Within r2SCAN+rVV10, Nb8Mn in I4/mmm is found to have a density of states within about 0.2 eV of the Fermi level of 1.125 states/eV per atom.

Within WC, a (11$\bar{2}$0)-oriented surface of ordered Hf$_{1.5}$Zr$_{0.5}$BiAs in No. 156 (d$_{slab}$ = 9.8 Å) is found to have a density of states within about 0.2 eV of the Fermi level of 0.468 states/eV per atom.

A (100) film of IrNi3B2 (about 11 Å thick ({111} on the underlying cubic axes), with Pd for the outermost Ir) was studied in EV93, where its density of states within about 0.2 eV of the Fermi level equals 0.418 states/eV per atom.

Within HSE06 hybrid DFT, a (10-10) film of ZrNi2Si (about 10 Å thick (on the ordered crystal's own axes), with Pt for the outermost Ni) is found to have a density of states within about 0.2 eV of the Fermi level of 0.488 states/eV per atom.

A (0 0 1)-oriented surface of Nb$_{5}$C$_{2}$ in No. 15 (d$_{slab}$ = 13.6 Å) was studied in DFT (PBEsol), where its density of states within about 0.2 eV of the Fermi level equals 0.612 states/eV per atom.

A (10$\bar{1}$0)-oriented surface of Sc$_{3}$AgIn$_{2}$ in No. 164 (d$_{slab}$ = 8.5 Å) was studied in r2SCAN meta-GGA, where its density of states within about 0.2 eV of the Fermi level equals 0.928 states/eV per atom.

Within DFT (PBEsol), TbHg in No. 221 is found to have a density of states within about 0.2 eV of the Fermi level of 5.374 states/eV per atom, a mean Fermi velocity of 0.815 10⁵ m/s, a spin polarisation near the Fermi level of -73.89 % and a largest spin moment on one atom of 5.813 μB.

Within vdW-DF2, TiAu$_{2}$ in No. 139 is found to have a density of states within about 0.2 eV of the Fermi level of 0.569 states/eV per atom, a mean Fermi velocity of 2.636 10⁵ m/s, a spin polarisation near the Fermi level of 41.65 % and a largest spin moment on one atom of 0.420 μB.

Within optB88-vdW, a (1 0 1)-oriented surface of HfTa$_{2}$Ge$_{2}$ in No. 127 (d$_{slab}$ = 12.5 Å) is found to have a density of states within about 0.2 eV of the Fermi level of 0.474 states/eV per atom.

Within DFT (PBEsol), FeCo$_{4}$Al$_{3}$ in No. 123 is found to have a density of states within about 0.2 eV of the Fermi level of 0.441 states/eV per atom, a spin polarisation near the Fermi level of 22.87 %, a shear modulus (Hill average) of 108.4 GPa, a Young's modulus (Hill average) of 275.0 GPa, an elastic constant C11 of 293.8 GPa and an elastic constant C12 of 144.8 GPa.

The (100) surface of YIrZn in Cmcm (4.1 Å film) was studied in HSEsol, where its density of states within about 0.2 eV of the Fermi level equals 0.336 states/eV per atom.

Within r2SCAN meta-GGA, the (10-10) surface of Ta2Co3Sn in P63/mmc (8.6 Å film) is found to have a density of states within about 0.2 eV of the Fermi level of 1.183 states/eV per atom.

Within r2SCAN+SOC, the (100) surface of Ba3Pd7In2 in C2/m (4.7 Å film) is found to have a density of states within about 0.2 eV of the Fermi level of 0.441 states/eV per atom.

Within HSE03, a (0 1 0)-oriented surface of FePd$_{2}$Ni$_{6}$ in No. 12 (d$_{slab}$ = 5.3 Å) is found to have a density of states within about 0.2 eV of the Fermi level of 0.293 states/eV per atom, a spin polarisation near the Fermi level of -10.38 % and a largest spin moment on one atom of 3.466 μB.

A (1 1 0)-oriented surface of MgRh$_{2}$Al in No. 123 (d$_{slab}$ = 10.6 Å) was studied in r2SCAN+SOC, where its density of states within about 0.2 eV of the Fermi level equals 0.363 states/eV per atom.

Within HISS, a (1 0 0)-oriented surface of In$_{2}$GaTe$_{2}$Se in No. 107 (d$_{slab}$ = 8.4 Å) is found to have a density of states within about 0.2 eV of the Fermi level of 0.303 states/eV per atom.

Within DFT (PBEsol), a (3 1 1)-oriented surface of purple plague (AuAl$_{2}$) in No. 225 (d$_{slab}$ = 12.7 Å) is found to have a density of states within about 0.2 eV of the Fermi level of 0.445 states/eV per atom.

A (1 0 0)-oriented surface of Ti$_{3}$InN in No. 12 (d$_{slab}$ = 17.7 Å) was studied in WC, where its density of states within about 0.2 eV of the Fermi level equals 0.821 states/eV per atom.

Within r2SCAN meta-GGA, the (0001) surface of V3N2 in R-3c (7.1 Å film) is found to have a density of states within about 0.2 eV of the Fermi level of 0.820 states/eV per atom.

Within WC, the (110) surface of V2CoPd in P4/mmm (3.7 Å film) is found to have a density of states within about 0.2 eV of the Fermi level of 1.550 states/eV per atom.

A (0 0 1)-oriented surface of Ti$_{4}$Ir$_{3}$ in No. 2 (d$_{slab}$ = 11.7 Å) was studied in r2SCAN meta-GGA, where its density of states within about 0.2 eV of the Fermi level equals 0.820 states/eV per atom.

Mg3Ga in P-6m2 was studied in HSE06 hybrid DFT, where its density of states within about 0.2 eV of the Fermi level equals 0.334 states/eV per atom.

Within r2SCAN+D3(BJ)-ATM, the (101) surface of Y2ScCu3 in P4/mmm (12.7 Å film) is found to have a density of states within about 0.2 eV of the Fermi level of 0.639 states/eV per atom.

Within GAM, a (010) film of Ti3Ir2NiIn2Al (about 13 Å thick (on the ordered crystal's own axes)) (remark: doubtful: the average over energy may be far from the value at the Fermi level itself, and can even change the other way) is found to have a density of states within about 0.2 eV of the Fermi level of 0.855 states/eV per atom.